DFT results

Within CCSD(T)//ωB97X-D3(BJ), the Sc(NH2)⁻ + NH2 channel of dissociative attachment to Sc(NH2)2 in the gas phase (remark: not checked against measurements) is found to have a thermochemical reaction threshold ΔE(0 K) of 3.48 eV.
Within r2SCAN-D4//ωB97X-D3(BJ), the gas-phase dissociative ionization e⁻ + Zr(NH2)(NMe2) → Zr(NMe2)⁺ (rearranged) + NH2 + 2 e⁻ (remark: not checked against measurements; a ground state's spin is unsure) is found to have a thermochemical reaction threshold ΔE(0 K) of 9.79 eV.
Within CCSD(T)//ωB97X-D3(BJ), the process SeO3(g) + e⁻ → SeO2(g) + O⁺(g) + 2e⁻ (remark: not checked against measurements) is found to have a thermochemical reaction threshold ΔE(0 K) of 15.56 eV.
the gas-phase dissociative ionization e⁻ + GeMeI → GeI + CH3⁺ + 2 e⁻ was studied in ωB97M-V//ωB97X-D3(BJ) (remark: not checked against measurements), where its thermochemical reaction threshold ΔE(0 K) equals 12.36 eV.
the gas-phase dissociative electron attachment e⁻ + PbH3 → PbH2 + H⁻ was studied in r2SCAN-D4//ωB97X-D3(BJ) (remark: not checked against measurements), where its thermochemical reaction threshold ΔE(0 K) equals 0.76 eV.
the gas-phase dissociative ionization e⁻ + GeMe3(iPr) → GeMe2(iPr)⁺ + CH3 + 2 e⁻ was studied in r2SCAN-D4//ωB97X-D3(BJ) (remark: not checked against measurements), where its thermochemical reaction threshold ΔE(0 K) equals 9.41 eV.
Within CCSD(T)//ωB97X-D3(BJ), the gas-phase ion-pair formation e⁻ + MoO2(OEt) → MoO2⁻ + OEt⁺ (rearranged) + e⁻ (remark: not checked against measurements; some of this molecule's thresholds have a large triples correction) is found to have a thermochemical reaction threshold ΔE(0 K) of 8.84 eV.
Within ωB97M-V//ωB97X-D3(BJ), the electron-induced cleavage of a free Al(NCO)2 molecule into neutral Al(NCO), the NCO⁺ fragment ion and 2 outgoing electrons (remark: not checked against measurements) is found to have a thermochemical reaction threshold ΔE(0 K) of 14.69 eV.